{"formula": "dicopper selenide (Cu2Se)", "sg": "#224", "xc": "PBEsol", "crystal density [g/cm3]": 5.031, "nearest-neighbor distance averaged over all atoms [Å]": 2.227, "lattice constant a [Å]": 5.143, "mean Se-site bond distance (CN = 4) [Å]": 2.227, "measured": "Cu2Se (β, CaF2 type, Fm-3m): density = 6.75 g/cm³"}
{"formula": "siderite (iron(II) carbonate)", "sg": "#167", "xc": "PBEsol", "remark": "not the ground state", "crystal density [g/cm3]": 4.077, "nearest-neighbor distance averaged over all atoms [Å]": 1.457, "lattice constant a [Å]": 4.671, "lattice parameter c [Å]": 14.99, "mean Fe-site bond distance (CN = 6) [Å]": 2.113, "measured": "density = 3.83 g/cm³ (siderite, average for natural mineral samples), a = 4.689, c = 15.373 Å (siderite)"}
{"formula": "SiZr3O8", "sg": "P-4m2", "xc": "PBE", "crystal density [g/cm3]": 5.386, "nearest-neighbor distance averaged over all atoms [Å]": 1.991, "lattice constant a [Å]": 3.505, "lattice parameter c [Å]": 10.79, "mean Si-site bond distance (CN = 4) [Å]": 1.916}
{"formula": "LiAlBr4", "sg": "Cmmm", "xc": "PBE+D3(BJ)", "crystal density [g/cm3]": 3.989, "nearest-neighbor distance averaged over all atoms [Å]": 2.507, "lattice constant a [Å]": 8.381, "b-axis length [Å]": 9.359, "lattice parameter c [Å]": 3.753, "mean Li-site bond distance (CN = 4) [Å]": 2.551}
{"formula": "hexagonal diamond elemental tin", "sg": "#194", "xc": "PBE", "crystal density [g/cm3]": 5.369, "nearest-neighbor distance averaged over all atoms [Å]": 2.875, "lattice constant a [Å]": 4.691, "lattice parameter c [Å]": 7.708, "mean Sn-site bond distance (CN = 4) [Å]": 2.878, "measured": "Sn (β (white), I41/amd): density = 7290 kg/m³ (293 K)"}
{"formula": "Y2GaSn2Sb", "sg": "Amm2", "xc": "PBE", "crystal density [g/cm3]": 6.469, "nearest-neighbor distance averaged over all atoms [Å]": 3.024, "lattice constant a [Å]": 6.421, "b-axis length [Å]": 4.397, "lattice parameter c [Å]": 11.03, "mean Sb-site bond distance (CN = 9) [Å]": 3.269}
{"formula": "Si3As4", "sg": "#176", "xc": "PBEsol", "crystal density [g/cm3]": 3.723, "nearest-neighbor distance averaged over all atoms [Å]": 2.377, "lattice constant a [Å]": 10.08, "lattice parameter c [Å]": 3.891, "mean As-site bond distance (CN = 3) [Å]": 2.390}
{"formula": "CaMgAsCl", "sg": "#25", "xc": "PBE", "crystal density [g/cm3]": 2.926, "nearest-neighbor distance averaged over all atoms [Å]": 2.663, "lattice constant a [Å]": 4.308, "b-axis length [Å]": 5.287, "lattice parameter c [Å]": 4.355, "mean Cl-site bond distance (CN = 4) [Å]": 2.662}
{"formula": "ordered W0.5Mo0.5P1.5Sb0.5", "sg": "#8", "xc": "r²SCAN", "crystal density [g/cm3]": 8.330, "nearest-neighbor distance averaged over all atoms [Å]": 2.383, "lattice constant a [Å]": 11.67, "b-axis length [Å]": 3.231, "lattice parameter c [Å]": 5.233, "angle between the a and c axes of the conventional cell [deg]": 92.10}
{"formula": "In2AlP3", "sg": "P3m1", "xc": "r²SCAN", "crystal density [g/cm3]": 4.043, "nearest-neighbor distance averaged over all atoms [Å]": 2.457, "lattice constant a [Å]": 4.073, "lattice parameter c [Å]": 9.995, "mean P-site bond distance (CN = 4) [Å]": 2.497}
{"formula": "ordered Ga0.5Al1.5Se3", "sg": "#148", "xc": "PBEsol", "crystal density [g/cm3]": 4.893, "nearest-neighbor distance averaged over all atoms [Å]": 2.547, "lattice constant a [Å]": 6.346, "lattice parameter c [Å]": 18.23, "mean Se-site bond distance (CN = 4) [Å]": 2.566}
{"formula": "gallium monotelluride (GaTe)", "sg": "#160", "xc": "PBE+D3(BJ)", "crystal density [g/cm3]": 5.495, "nearest-neighbor distance averaged over all atoms [Å]": 2.561, "lattice constant a [Å]": 4.083, "lattice parameter c [Å]": 24.78, "mean Te-site bond distance (CN = 3) [Å]": 2.681, "measured": "GaTe (monoclinic, C2/m): density = 5.44 g/cm³"}